Calculated properties

Crystal	Space group	Functional	ΔE for S(s) release [eV per atom]	First-step mass loss due to S release [%]
distorted perovskite strontium hafnium sulfide	-	r²SCAN+rVV10	2.09	8.8
orthorhombic CsCu2VS4	Ama2, orthorhombic	r²SCAN+rVV10	1.12	9.7
orthorhombic KCuZrS3	Cmcm, orthorhombic	r²SCAN	1.77	8.3